triclinic C26H14F4I2N6 (P-1) by r2SCAN+rVV10 -> mean C Bader volume 10.0 Å³, mean H Bader volume 6.4 Å³, mean N Bader volume 12.5 Å³, mean I Bader volume 43.2 Å³, mean F Bader volume 15.2 Å³
orthorhombic YMgAl (Imma) by r2SCAN meta-GGA -> 4d-projected electron count per Y site in the occupied bands 2.3, centroid of the occupied Y 4d PDOS (E_F = 0) -1.45 eV, 3p-projected electron count per Al site in the occupied bands 2.8, centroid of the occupied Al 3p PDOS (E_F = 0) -2.32 eV